First-principles data

Q: What does r²SCAN+rVV10 give for Ba5Bi2Sb in Pbam?
A: The resistivity times mean free path along worst axis is 662 ×10⁻¹⁶ Ω m² and the spin polarisation of current is 32 %.

Q: What does r2SCAN give for NbVAs in Pnma?
A: The resistivity times mean free path along worst axis is 15.8 ×10⁻¹⁶ Ω m².